DFT results

At the HSE06 ΔSCF on r²SCAN+rVV10 geometries level, a C atom (bonded to H, O and 2 C; one of 4 alike) of intact adsorbed Ti(OiPr)4 on bare MgO(100) (coverage 0.57 per nm²) (remark: not checked against measurements) shows a core-level C 1s binding-energy shift (relative to C bonded to H, O and 2 C in gaseous Ti(OiPr)4) of -1.00 eV.
According to r²SCAN-D4//ωB97X-D3(BJ), the encounter complex in the gas-phase protolytic reaction of SnCl2 with H2O2 yielding Sn(OOH)Cl and HCl (spin multiplicity 1) (remark: not checked against measurements) has a relative enthalpy ΔH at 298 K (isolated reactants taken as zero) of -71.7 kJ/mol.
At the DD-RSH-CAM level, a Pd substitutional on Dy in dysprosia (#206) (site 8a, first coordination shell 6 × O, average site–O distance 2.28 Å) (remark: less sure for a partly filled d or f shell; the host's gap may be too wide) shows an ε(-2/-1) − Ev of 4.95 eV, an Ec − ε(-2/-1) of 1.78 eV, an ε(-3/-2) − Ev of 5.66 eV and an Ec − ε(-3/-2) of 1.06 eV.
According to RPBE, Ta-vacancy-assisted migration of Ta-site Ge in bcc tantalum metal (path: the lowest for long-range travel) has a migration energy barrier of 0.82 eV.
At the r²SCAN+rVV10 level, the etch step CF4(g) → CF3 (near the surface, with no covalent bond to it) + F (on 1 Cu), with the surface's Cu-Cu and Cu-Cu formed (CF4 breaking its C-F bond) on clean Cu2O(111) (supercell cross-section 1.24 nm²) (remark: the surface is metastable, as it has a lower form) shows a computed energy gap Eg of the thin slab with its surface states prior to the reaction of 0.88 eV, a computed gap between the highest occupied and lowest unoccupied levels of the thin slab at the TS, including surface states of 0.13 eV and a computed electronic gap of the thin slab model with surface-bound products, counting surface states of 0.12 eV.
At the r²SCAN molecular dynamics level, one impact of a neutral 25 eV Cl atom on NH2/NH-terminated amorphous Si3N4 after structural rearrangement (target at 0 K, bombarded at normal incidence, line of incidence 1.12 Å from N (4.2 Å below the surface) and 0.41 Å from Si (5.2 Å below), depth zero at the highest host atom, negative on the vacuum side) (remark: one trajectory, not a mean; a learned potential made the glass) shows a projectile kinetic energy at 33 fs of 22.74 eV, a projectile kinetic energy at 39 fs of 16.65 eV, a projectile kinetic energy at 45.4 fs of 8.11 eV, a projectile kinetic energy at 83.6 fs of 0.86 eV, a projectile kinetic energy at 241.1 fs of 0.20 eV and a projectile kinetic energy at 362.5 fs of 0.07 eV.
At the harmonic transition-state theory on optB88-vdW//rev-vdW-DF2 level, the Si3H8* → SiH3SiHSiH3* + H* step on Si-terminated NbSi2(10-12) at a CH3 precoverage of 7.8 nm⁻² (cell cross-section 1.53 nm^2) (remark: the same calculation in rev-vdW-DF2 missed its lab check on clean surfaces' barriers; the surface itself rearranges; it may split as it lands; the barrier may be too high, as the path starts above the reactants' lowest state; the layer rearranges into a higher form than its reference, and a lower one may exist; may include a further rebuilding of the surface) shows a log10 of the forward rate coefficient in s⁻¹ at 200 °C of -5.4, a log10 of the forward rate coefficient in s⁻¹ at 300 °C of -2.6 and a log10 of the forward rate coefficient in s⁻¹ at 400 °C of -0.7.
According to r²SCAN+rVV10, a Ta atom (bonded to 5 Cl, and to 3 Co of the surface) of intact adsorbed TaCl5 on bare Co(0001) (coverage 1.19 per nm²) has a shortest Ta-Cl bond distance of 2.36 Å, a length of the longest tantalum–chlorine bond of 2.57 Å, a shortest Ta(adsorbate)–Co(surface) bond length of 2.41 Å, a maximum Ta–Co bond distance to the substrate of 2.77 Å and a height above the topmost non-hydrogen atom of the adsorbate-free surface of 2.2 Å.
According to HISS, Cl_O in amorphous In-Ga-Zn-O (In:Ga:Zn = 2:2:1) (site-averaged) (remark: a learned potential made the glass; not checked against measurements; a lower hop is often missed; one hop doesn't show how mobile it is; the sites that gave a value needn't be typical) has a minimum Cl jump barrier, charge state +1 of 1.26 eV.
According to DD-RSH-CAM, a Nb substitutional on Al in rhombohedral perovskite LAO has a d_min(Nb–O), q = -1 of 2.10 Å and a Nb displacement from the ideal lattice site, charge state -1 of 0.00 Å.
At the optB88-vdW//rev-vdW-DF2 level, CCCH2O(ads) → CCCHO(ads) + H(ads) on the Ir(100) surface (remark: the same calculation in rev-vdW-DF2 missed its lab check) shows an energy barrier for the surface reaction from the adsorbed initial state of 0.88 eV.
At the DFT (r2SCAN) level, interstitial In near the a-Al2O3/a-InGa3Zn2O8 interface (1.0 Å into the amorphous Al2O3 from interface 1, bonded to 4 O at charge +3, Fermi level at the VBM of amorphous InGa3Zn2O8, against tetragonal In) (remark: one site in one model; includes a wider rearrangement of the stack; the defect moves or rebonds away from this site; not converged with the cell's size; an unsure charge correction; not checked against measurements) shows a defect formation energy E_f for q = +3 of -7.57 eV.
According to ωB97M-V//ωB97X-D3(BJ), the gas-phase dissociative ionization e⁻ + Cr(CO)5(SMe2) → Cr(CO)4(SMe2) + CO⁺ + 2 e⁻ (remark: not checked against measurements) has a thermodynamic threshold energy at 0 K of 15.67 eV.
According to DFT (r2SCAN), a Ga atom (bonded to 4 O; 3.68 Å from the defect) at interstitial H (charge -1; as H on metal; nearest metals Ga at 1.5 Å, In at 2.3 Å, Ga at 2.3 Å, Ga at 3.5 Å and Ga at 3.5 Å) in a-In-Ga-O (cation ratio In:Ga = 1:5) (remark: not checked against measurements; a learned potential made the glass; usually not the lowest form at this charge; includes a lasting rearrangement of the glass; without the cell's charged background, about 0.2 eV higher per unit of positive charge; with the core hole its sign may differ) has an initial-state Ga 1s core-level shift (CLS) from the mean Ga binding energy in the defect-free film of 0.22 eV and a Ga 1s binding energy shift in the initial-state approximation, relative to the same atom without the defect of -0.03 eV.
At the PBEsol on r²SCAN geometries level, a substitutional La dopant in elemental silver (#225) (remark: not checked against measurements) shows an E_sol(La) vs. bulk La of -0.24 eV.
At the PBEsol on HSE06 geometries level, Ru on Al's site in wurtzite AlN (P63mc) (charge +2, spin 1/2, about Cs symmetry, nucleus: Al with 4 N at 1.85 to 2.01 Å, 3.03 Å from the atom with the most spin) shows an e²qQ/h of ²⁷Al of 12.5 MHz and a net spin within the atom's Voronoi cell of 0.014 electrons.
According to r²SCAN on HSE06 geometries, Mn on Ga's site next to interstitial F in wurtzite GaN (P63mc) (charge +2, spin 1/2, about Cs symmetry) (remark: may be spin-contaminated) has a sum of F atomic spin populations of -0.04 electrons, a sum of Ga atomic spin populations of 0.05 electrons, a sum of Mn atomic spin populations of 1.32 electrons and a sum of N atomic spin populations of -0.34 electrons.
According to DFT-PBEsol, the band of the Hf-O stretch of OH bonded to two Hf (mixed with the bend of OH bonded to two Hf; the higher in wavenumber of 2 such; one mode per cell) at the reacting site before the step O-H* + O-HfCl3* → (O)2HfCl2* + HCl (earlier: HfCl4 binds at O-H and loses Cl as HCl) on hydroxylated m-HfO2(-111) with 2.3 terminal and 2.3 bridging OH groups per nm² (supercell cross-section 1.3 nm²) has an average length of the stretching bonds of 2.046 Å.
According to DD-PBE0 on HSE06 geometries, a Mo substitutional on In complexed with a N substitutional on O in bixbyite indium(III) oxide (charge +1, spin 1/2, on the In site with 6 O at a mean 2.19 Å, about C1 symmetry, nucleus: Mo with 1 N at 1.76 Å and 5 O at 1.99 to 2.21 Å, part of the defect and with the most spin) has a net spin within the atom's Voronoi cell of 0.875 electrons.
According to DFT (r2SCAN), O-vacancy-assisted migration of O-site Cl in wurtzite beryllia (path: the lowest for long-range travel within one plane, charge +3) (remark: the pair may not be bound; a rival form or path lies close; not checked against measurements) has a lowest principal value of the migration dipole tensor, P_saddle − ⟨P_ground⟩ with the ground state averaged over its orientations (positive when it dilates the lattice) of -1.4 eV, an intermediate principal value of the saddle-point elastic dipole tensor relative to the orientation-averaged ground state (positive = expansive) of 0.4 eV and a highest principal value of the activation elastic dipole tensor (saddle point minus orientation-averaged ground state, positive for expansion) of 12.1 eV.
According to DFT (r2SCAN), an extra Co atom in organosilicate glass (SiCOH) with one methyl group to three Si (charge -1, Fermi level at mid-gap, mean over cells' lowest sites) (remark: not checked against measurements; the glass is a bond-switching model) has a solution energy with bulk cobalt as the reference state of 5.14 eV and a solution energy relative to a free Co atom of 0.51 eV.
According to HSE06 (relaxed in HSE06), O-vacancy defect in a-In-Ga-Sn-O of metal composition In:Ga:Sn = 1:1:1 (atomic) (Fermi level at the conduction band edge, relative to ½O2) (remark: a learned potential made the glass; not checked against measurements; some of its traps are shallow in r2SCAN, and may ionise in a larger cell) has a σ(E_f) over sites, q = 0 of 0.59 eV.
At the harmonic transition-state theory on RPBE//rev-vdW-DF2 level, HCHO(ads) → HCO(ads) + H(ads) on Mo(110) at a Cl precoverage of 8.9 nm⁻² (cell cross-section 1.12 nm^2) (remark: the layer rearranges into a higher form than its reference, and a lower one may exist) shows a log10 kb (s⁻¹ per site, unit coverages) at 300 °C of 7.5.
At the harmonic transition-state theory on r²SCAN+rVV10//rev-vdW-DF2 level, the reaction Ru(acac)2(CO)2* → Ru(acac)(CO)2* + acac* on Al-terminated RuAl(100) precovered with 1.9 acac per nm² (1.61 nm² cell, acac: acetylacetonate) (remark: the same calculation in rev-vdW-DF2 missed its lab check on clean surfaces' barriers; the barrier may be far too high, as the path may not begin at the reactant's lowest pose; any barrier to entering the layer is left out; may be too fast, as any rise to the separated fragments isn't counted) shows a base-10 logarithm of the reaction probability per incident gas molecule at 300 °C, if not blocked by the layer of 0.0.